| crystal | symmetry | system | functional | remark | result | measured |
|---|---|---|---|---|---|---|
| CsRb2Ag3As2 | R-3m, no. 166 | -4.5% biaxial strain in (0001), no Poisson relaxation | DD-RSH-CAM | - | calculated bandgap 2.0 eV | - |
| TiNb3W3Al | R3, no. 146 | under uniaxial strain of -0.75% in the [11-20] direction | r2SCAN | - | lattice parameter c 8.860 angstrom; crystallographic density D_x 11.34 g/cc; average nearest-neighbor distance ⟨d_NN⟩ 2.611 angstrom; shortest center-to-vertex distance in the Ti coordination polyhedron 2.828 angstrom; largest Ti–ligand distance in the first coordination shell 2.862 angstrom; average lateral strain 0.223 % | - |
| wurtzite mercury telluride | P6_3mc, no. 186 | - | SOGGA | - | elastic tensor component C44 11.54 GPa; Poisson's ratio (Hill) 0.357; speed of sound (longitudinal, polycrystalline) 2.775 km/s; polycrystalline shear wave velocity 1.309 km/s; Θ_D (elastic) 135.2 K | HgTe (F-43m): Poisson's ratio = 0.35 (290 K, Hill average from single-crystal stiffnesses), longitudinal speed of sound = 2.76 km/s (298 K); HgTe (zincblende, F-43m): Debye temperature = 148 K (calorimetric, low-temperature limit) |
| Ga2CrTeO8 | Cmmm | -2.4% biaxial strain in the (001) plane | r2SCAN | - | highest spin moment of any atom 2.102 Bohr magnetons; avg. in-plane stress (+ = tension) -10.25 GPa | - |
| TiNi5 | F-43m | - | SevenNet-l3i5 (machine-learned potential) | - | speed of sound (longitudinal, polycrystalline) 6.390 km/s; polycrystalline shear wave velocity 3.057 km/s; Θ_D (elastic) 450.3 K | - |
| As2NbTe3 | P-3m1, no. 164 | - | LDA | doubtful: it includes the strain energy of another functional's geometry | formation enthalpy 0.2 eV/atom | - |
| TiMnIrCu | P4_2/mmc, no. 131 | - | PBEsol | - | volume per atom 13 Å³ per atom | - |
| OF2 | Pnma | at 6 GPa | r2SCAN+D3(BJ) | doubtful | hole effective mass (harmonic mean over directions) 3.433 m_0 | - |
| ReFeGe | P6_3/mmc, no. 194 | - | r2SCAN+SOC | - | near-Fermi-level density of states (DOS, window half-width ≈ 0.2 eV) 0.819 states/eV per atom; highest spin moment of any atom 2.380 Bohr magnetons; maximum magnitude of the site-projected orbital moment 0.112 Bohr magnetons | - |
| Y3As2Bi | P-3m1, no. 164 | - | PET-OMat-S (machine-learned potential) | - | volume per atom 27 Å³ per atom | - |
| Cr3Te4 | R-3, no. 148 | - | PBEsol+DMFT | - | calculated bandgap 0.0 eV | - |
| IrCuAl2 | Cmme | - | PET-OMat-S (machine-learned potential) | - | volume per atom 14 Å³ per atom | - |
| La3Cu3Sb4 | I-43d, no. 220 | - | PBE0 | - | calculated smallest direct gap 1.160 eV; optical transition energy (median) 3.336 eV | - |
| ordered Hf0.5Ti0.5ZrCoSi3 | Cm, no. 8 | - | PBEsol | - | formation enthalpy -0.5 eV/atom | - |
| ordered Sn0.2Si0.8 | I-4m2, no. 119 | ε_biax = -2% in the (001) plane | GFN1-xTB (tight binding) | - | strain energy 6.664 meV atom⁻¹; avg. in-plane stress (+ = tension) -2.229 GPa | - |
| SrRh4P3 | P4/mmm, no. 123 | - | PBEsol | - | elastic tensor component C33 123.4 GPa; elastic tensor component C44 47.60 GPa; Poisson's ratio (Hill) 0.274; speed of sound (longitudinal, polycrystalline) 5.298 km/s; polycrystalline shear wave velocity 2.958 km/s; Θ_D (elastic) 387.7 K | - |